First-principles data

Within rev-vdW-DF2, a bilayer of GaSe-type Ga2SSe (Se-Ga-Ga-S from the bottom) on HfS2 in AbC BccB stacking (sites lettered from the bottom, anions in capitals, strained to a common lattice) (remark: not checked against measurements; sensitive to the choice of valence shells) is found to have an energy relative to AbC AbbA stacking of 12.66 meV per unit cell and an interlayer distance between facing atomic planes of 3.168 Å. a bilayer of GaSe-type GaInS2 (S-Ga-In-S from the bottom) on SnSe2 in AbC CaaC stacking (sites lettered from the bottom, anions in capitals, strained to a common lattice) was studied in LDA (remark: not checked against measurements), where its energy relative to AbC AbbA stacking equals 74.67 meV per unit cell, its interlayer distance between facing atomic planes equals 3.697 Å and its electrostatic potential offset between vacuum plateaus (top minus bottom) equals -266.4 mV.